Computed values

With r²SCAN, we obtain for monoclinic Ag$_{2}$CO$_{3}$ a hole eff. mass (26° from ab-plane normal) of 0.81 m_e, a m$_{h}$* along b of 0.84 m_e and a hole eff. mass (26° from a) of 37 m_e.
Calculations on Pd$_{5}$SnSe$_{2}$ (I4/mmm) with HSE06 yield a calculated fundamental gap including spin–orbit effects of 0.00 eV.